Calculated properties

S1 Te1 W1 (No. 160) (R3m atomic arrangement with 55% mixed pairs) was studied in MACE-MPA-0+D3(BJ) (machine-learned potential), where its energy relative to the R3m order with 40% unlike pairs equals 16.57 meV/atom.

Within SevenNet-l3i5 (machine-learned potential), Cd1 Mg2 O5 Zn2 (No. 160) (R3m atomic arrangement with 10% mixed pairs) is found to have an energy relative to the R3m order with 40% unlike pairs of 0.097 meV/atom.